Calculated properties

We ran r2SCAN+D3(BJ) on C16H6Cl2N4 (P21/c, no. 14) and found that its lowest optical-branch frequency at the BZ center (negative for an imaginary mode) is 16.88 cm⁻¹.

When BaTeCl6 (C2, no. 5) is calculated with PET-MAD-S 1.6 (machine-learned potential), the lowest optical-branch frequency at the BZ center (negative for an imaginary mode) is 18.23 cm⁻¹.

When CS2 (P42/mnm) (at 1.5 GPa) is calculated with DFT (LDA), the lowest optical-branch frequency at the BZ center (negative for an imaginary mode) is 78.69 cm⁻¹.

When FePdNi (I4mm, no. 107) is calculated with DFT-PBEsol, the lowest optical-branch frequency at the BZ center (negative for an imaginary mode) is 143.8 cm⁻¹.

When RuNiAl2 (P4/mmm, no. 123) is calculated with DFT-PBEsol, the lowest optical-branch frequency at the BZ center (negative for an imaginary mode) is 166.8 cm⁻¹.

We ran PET-OMAD-S (machine-learned potential) on TiTa2VC4 (R3m) and found that its lowest optical-branch frequency at the BZ center (negative for an imaginary mode) is 94.58 cm⁻¹.

We ran DFT-PBEsol on V5RuSi2 (P-4m2, no. 115) and found that its lowest optical-branch frequency at the BZ center (negative for an imaginary mode) is 198.1 cm⁻¹.

We ran DFT-PBEsol on CuHSe (Ama2, no. 40) and found that its lowest optical-branch frequency at the BZ center (negative for an imaginary mode) is 69.80 cm⁻¹, its energy at which optical absorption first reaches 10 per micrometre is 1.666 eV, its R(589 nm) is 35.32 %, its RI at 589 nm is 3.507, its imaginary part of the refractive index at 589 nm is 1.173 and its RI at 193 nm is 2.603.